Calculations on La3GaO6 (lanthanum gallium oxide) (R-3, rhombohedral) with PBEsol yield a net magnetic moment of 0.0 μB per atom. With r2SCAN, we obtain for ordered ScTa0.1Nb0.9O4 (P2, monoclinic) a net magnetic moment of 0.0 μB per atom.